Q: What does r2SCAN+rVV10 give for Mo2V2S3Te5 (P3m1)?
A: The electronic density of states near the Fermi level (within about 0.4 eV) is 0.226 states/eV per atom, the spin polarization near the Fermi level is 13.93 % and the maximum local spin moment is 1.219 μ_B.

Task: estimate the PBEsol result for substitutional Hg on the In site (HgIn) (site 2 of 3) in Sr2RhPd3In4 (C222) (1 in 12).
Answer: electronic density of states near the Fermi level (within about 0.4 eV) 0.505 states/eV per atom

Task: estimate the r²SCAN result for Si substituting for Al (next to 1 Ir, 1 Ni and 6 Rh) in IrRh2Ni2Al5 (R3m) (20% Si).
Answer: electronic density of states near the Fermi level (within about 0.4 eV) 0.335 states/eV per atom

Q: What does HSE06 give for a neutral missing Rh atom (VRh) in YRuRh2C (P4/mmm) (30-atom cell)?
A: The electronic density of states near the Fermi level (within about 0.4 eV) is 0.354 states/eV per atom.